Simulation summary

1. ordered Mg₀.₂Zn₀.₈Cl₂ (R3̄m): r2SCAN+rVV10 formation energy -1.57 eV/atom
2. potarite (PdHg) (P4/mmm): PBE formation energy -0.18 eV/atom [experiment: formation enthalpy = -0.245 eV/atom]
3. LiCdPO4 (Pnma): r2SCAN formation energy -2.25 eV/atom
4. alpha2-Ti₃Al: r2SCAN formation energy -0.30 eV/atom [experiment: formation enthalpy = -23.5 kcal/mol, or -0.255 eV/atom (298 K)]
5. TiMoB₄ (Immm): r2SCAN formation energy -0.74 eV/atom
6. Na₂Pt₂O₃ (P4₁2₁2): r2SCAN formation energy -0.94 eV/atom
7. BaNi₂As₂ (P4/mmm): r2SCAN formation energy -0.67 eV/atom
8. MoAl₃ (P6₃/mmc): r2SCAN formation energy 0.00 eV/atom
9. LiMg₂Ga (Fm3̄m): r2SCAN formation energy -0.20 eV/atom
10. Pd4PbGeAs2 (Imm2): r2SCAN+rVV10 formation energy -0.36 eV/atom
11. Na3RhF6 (P21/c): r2SCAN formation energy -2.58 eV/atom
12. Lu₃SbSe₆ (C2/c): r2SCAN+rVV10 formation energy -1.62 eV/atom
13. Cu₃TaTe₂Se₂ (Cmm2): r2SCAN+D4 formation energy -0.43 eV/atom
14. PtS (P4₂/mmc): r2SCAN+rVV10 formation energy -0.52 eV/atom [experiment: formation enthalpy = -19.7 kcal/mol (298 K)]
15. SrHfO₃ (Pnma): r2SCAN+rVV10 formation energy -3.71 eV/atom [experiment: formation enthalpy = -426.26 kcal/mol (298 K)]
16. TlBi(AsO₄)₂ (I4̄): r2SCAN+rVV10 formation energy -1.34 eV/atom